| crystal | symmetry | theory | result |
|---|---|---|---|
| LaO$_{3}$ | Cmcm | Meep, on r²SCAN with the gap of HSE06 | wire-grid polarisation extinction ratio for 365 nm light 1.4 dB; WGP transmittance at 365 nm 85 % |
| CaCdEuSb$_{2}$ | Cmc2$_{1}$ | r²SCAN+rVV10 | modulus of rigidity (G) 21 GPa; Young's modulus E 52 GPa |
| Co3Ni4Zn | I4/mmm | DFT (r2SCAN) | magnetic moment 1.01 Bohr magnetons per atom |
| BaGeLi$_{2}$Se$_{4}$ | I$\bar{4}$2m | r²SCAN+rVV10 | bulk modulus 38 GPa |